First-principles data

Q: What does r2SCAN give for Y3GeN3O2 (Fmm2) (-0.75% biaxial strain in the (001) plane)?
A: The conduction-band effective mass is 0.76 mₑ.

Q: What does r2SCAN give for a sheet of PtSe2 (+0.5% uniaxial strain in its plane, at right angles to a shortest lattice vector) (remark: doubtful)?
A: The conduction-band effective mass is 0.31 mₑ.

Q: What does PBEsol give for K2CuBiBr6 (Fm-3m) (on the lattice of K2CuBiI6)?
A: The conduction-band effective mass is 0.28 mₑ.

Q: What does PBEsol give for ordered Hf0.5Ti0.5S2 (I41/amd)?
A: The conduction-band effective mass is 0.74 mₑ.

Q: What does r2SCAN give for ordered W0.5Mo0.5Se0.5TeS0.5 (P3m1) (remark: doubtful)?
A: The conduction-band effective mass is 0.91 mₑ.

Q: What does PBEsol give for BaAu2Se4 (I41/a)?
A: The conduction-band effective mass is 0.92 mₑ.

Q: What does PBEsol give for BaAl2SnO6 (R3)?
A: The conduction-band effective mass is 0.30 mₑ.

Q: What does PBEsol give for an atomically thin sheet of CdCl2?
A: The conduction-band effective mass is 0.45 mₑ.

Q: What does PBE give for ordered Cd0.25Hg0.25Zn0.5Te (Cm) (+1% uniaxial strain along [010])?
A: The conduction-band effective mass is 0.03 mₑ.

Q: What does LDA give for Li2CuClBr2 (P3m1)?
A: The conduction-band effective mass is 0.35 mₑ.

Q: What does PBE+D3(BJ) give for SrPbSn2O6 (Pmm2)?
A: The conduction-band effective mass is 0.22 mₑ.

Task: estimate the r2SCAN result for LaPbAlTiO6 (P42/mmc) (-3% biaxial strain in the (001) plane) (remark: doubtful).
Answer: conduction-band effective mass 1.38 mₑ

Q: What does rev-vdW-DF2 give for GeSb2SeTe3 (R3m) (remark: doubtful: the gap is so narrow that the bands may be inverted)?
A: The conduction-band effective mass is 0.13 mₑ.

Q: What does LAK give for Sr2PbSn3O9 (P4/mmm) (at 4 GPa)?
A: The conduction-band effective mass is 0.27 mₑ.

Task: estimate the AM05 result for HfZrTi2O8 (Cmm2) (+1% uniaxial strain along [100]) (remark: doubtful: the result may have an error that comes from the set-up or the analysis).
Answer: conduction-band effective mass 1.72 mₑ

Task: estimate the PBE+rVV10L result for ordered SrHf0.5Ti0.5O3 (P4mm) (remark: doubtful).
Answer: conduction-band effective mass 0.67 mₑ

Q: What does PW91 give for Y2ScInN4 (I-4m2)?
A: The conduction-band effective mass is 0.33 mₑ.

Q: What does LDA give for TiSiC2 (P3m1) (remark: doubtful)?
A: The conduction-band effective mass is 0.90 mₑ.

When SiO2 (amorphous) is measured, the electron mass is 0.5 m_e (film, tunnelling effective mass, thermally grown thin oxide, Fowler-Nordheim tunnelling).
Task: estimate the optB88-vdW result for β-quartz SiO2 (+3% biaxial strain in the (0001) plane, other dimensions held).
Answer: conduction-band effective mass 0.51 mₑ

Q: What does PBEsol give for ordered Hf0.25Ti0.75O2 (C2/m) (-3% uniaxial strain along [010]) (remark: doubtful)?
A: The conduction-band effective mass is 0.75 mₑ.

Q: What does PBEsol give for ordered Cd0.2Zn0.8S (I-4m2)?
A: The conduction-band effective mass is 0.16 mₑ.

Task: estimate the LDA result for ordered W0.5Mo0.5SeTe (Cm) (+1.2% uniaxial strain along [010]).
Answer: conduction-band effective mass 0.53 mₑ

Q: What does r2SCAN+rVV10 give for hexagonal WS2?
A: The conduction-band effective mass is 0.57 mₑ.

Task: estimate the PBEsol result for ordered AlP0.25As0.75 (Pmm2) (on the lattice of Ga4PAs3).
Answer: conduction-band effective mass 0.30 mₑ